Calculated properties

formula & symmetry & system & method & result \\
\hline
Mn2RuPtSb2 & Pmn21 & - & MACE-MPA-0 (machine-learned potential) & modulus of rigidity (Hill average) 18.35 GPa; VRH Young's modulus 50.65 GPa \\
LiNi3Cu3Ge & Amm2 & - & PBEsol & average volume per atom 11 Å³ per atom \\
tetragonal CdCoO₂ & P-4m2 & uniaxial ε_[110] = +1%, ε_⊥ = 0 & PBE & maximum spin magnetic moment on a single atom 2.527 Bohr magnetons \\
tin monoxide (SnO) & - & freestanding sheet & WC & ionization potential (IP) 5.2 eV \\